{"formula": "ordered W₀.₅Mo₀.₅N", "sg": "No. 164", "case": "+3% isotropic strain within the (0001) plane", "xc": "PET-OMat-S (machine-learned potential)", "strain energy [meV/atom]": 34.41, "half-trace of the in-plane stress tensor (compression negative) [GPa]": 16.84}
{"formula": "NbMoS₄", "sg": "No. 187", "case": "+0.75% [112̄0] uniaxial strain", "xc": "rev-vdW-DF2", "atomic volume [A^3/atom]": 18.9}
{"formula": "cubic BaTiO3", "sg": "Pm-3m", "case": "+1% uniaxial strain along [110]", "xc": "PBE0", "calculated lowest direct band-gap energy E_dir [eV]": 3.869, "experiment": "unstrained BaTiO3 (Pm-3m): band gap = 3.41 eV (thermal gap from high-temperature equilibrium conductivity (above 600 C), conductivity minimum vs PO2)"}
{"formula": "GeSb₂Te₄", "case": "sheet", "xc": "HSE03", "remark": "doubtful", "E_vac − E_CBM [eV]": 4.05}
{"formula": "ScIrSi₃", "sg": "No. 107", "xc": "PBE", "average DOS within approximately ±0.2 eV of the Fermi level [states/eV per atom]": 0.320}
{"formula": "Sr2PbNbO6", "sg": "P4/mmm", "xc": "r²SCAN", "E_f [eV per atom]": -2.49}
{"formula": "LiInTe₂", "sg": "No. 156", "case": "+2.25% isotropic strain within the (0001) plane", "xc": "PBE", "atomic volume [A^3/atom]": 35.5}
{"formula": "Na2HCl", "sg": "R-3m", "case": "+3% biaxial strain in the (0001) plane, other dimensions held", "xc": "HSE06@PBE", "calculated E_g [eV]": 4.90}